Simulation summary

- (1 3 1)-oriented In₄Pd₅Ti surface (#65): DFT-r2SCAN WF 4.35 eV
- (1 1 0)-oriented AlCuAu₂ surface (#25): DFT-PBEsol WF 4.79 eV
- (1 1 3)-oriented NiW₃B₃ surface (#63), ISPIN = 1: DFT-r2SCAN WF 4.95 eV
- (1 3 1)-oriented Ta₂MgC₃ surface (#12): DFT-r2SCAN WF 4.29 eV
- (11-20)-oriented Co₃Fe₂Mn surface (#164): DFT-r2SCAN WF 4.85 eV
- (1 0 2)-oriented ZnCd₂CuS₄ surface (#121): DFT-r2SCAN WF 5.94 eV
- (1 3 1)-oriented Ni₂CoSi₃ surface (#65): DFT-r2SCAN WF 4.71 eV
- (1 1 0)-oriented full-Heusler TiFe₂Ge surface, ISPIN = 1: DFT-r2SCAN WF 4.40 eV
- MnTh2N3 (Immm), (103) surface: r2SCAN+rVV10 WF 3.15 eV
- Nb10ZnAl4 (P42/mnm), (201) surface: DFT-r2SCAN WF 3.84 eV
- Mo₂P (dimolybdenum phosphide) (#62), (0 1 0) surface: DFT-r2SCAN WF 4.06 eV
- (0 0 1)-oriented Ir₂CsP₂ surface (#139): r2SCAN+rVV10 WF 1.60 eV
- (1 0 1)-oriented MoHf₄Ge₃ surface (#140): DFT-r2SCAN WF 3.80 eV
- (-1 3 2)-oriented Ti₁₆N₁₇ surface (#2): r2SCAN+rVV10 WF 2.96 eV
- (1 0 0)-oriented SnZr₂ surface (#62): DFT-r2SCAN WF 3.60 eV
- (20-25)-oriented Pd₆La₂B surface (#166): DFT-r2SCAN WF 3.85 eV
- (1 1 4)-oriented AlGa₂Mn₅ surface (#139): DFT-r2SCAN WF 4.52 eV
- (1 0 5)-oriented Ag₂Pd surface (#139): r2SCAN+rVV10 WF 4.59 eV
- (1 1 1)-oriented IrRh₅Co₆Ta₄ surface (#119): DFT-r2SCAN WF 4.93 eV
- TaSi2P4 (P63/mmc), (0001) surface: DFT-r2SCAN WF 5.48 eV
- (0001)-oriented Nb₃MgS₆ surface (#193): r2SCAN+rVV10 WF 3.63 eV
- FeB-type YPt (Pnma), (001) surface: DFT-r2SCAN WF 3.18 eV
- Hf5Si3B (P63/mcm), (10-10) surface: DFT-r2SCAN WF 4.51 eV
- (1 0 0)-oriented Zn₅ReZr₆ surface (#65): DFT-r2SCAN WF 4.11 eV
- (1 0 5)-oriented BiPb₃Cd₂ surface (#141): DFT-r2SCAN WF 3.89 eV
- (2 1 0)-oriented B2 RuV surface (#221): DFT-r2SCAN WF 4.19 eV
- Hf2Sb (P4/nmm), (111) surface: DFT-PBEsol WF 4.01 eV
- (1 1 2)-oriented YB₂C₂ surface (#127): DFT-r2SCAN WF 2.59 eV
- (1 1 -1)-oriented Co₂Ge₃ surface (#15): DFT-r2SCAN WF 4.40 eV
- ScZrCoAl3 (P-3m1), (10-10) surface: DFT-r2SCAN WF 3.65 eV
- ZrAl2 (Fd-3m), (311) surface: DFT-r2SCAN WF 4.06 eV
- (10-10)-oriented Bi₂Au₅Sb₄ surface (#164): DFT (LDA) WF 4.60 eV